Cu2YCa2 (space group P4/mbm); r²SCAN; ⟨V_Bader⟩(Ca): 15.9 Å3; ⟨V_Bader⟩(Y): 29.9 Å3; ⟨V_Bader⟩(Cu): 31.8 Å3
CdH2P2O7 (space group C2/c); r²SCAN; enthalpy of formation: -1.92 eV atom⁻¹
Ti2MnNa3Te6 (space group C2/m); r²SCAN+rVV10 shifted to the HSE06 gap; refractive index at 589 nm in a direction 38° from the a axis: 3.05; refractive index at 589 nm for light polarized along b: 3.06; n(589 nm) at 20° from c: 3.17
Cs4Y3ScSe8 (space group R-3m); r²SCAN+rVV10; volume per atom: 31.2 A^3/atom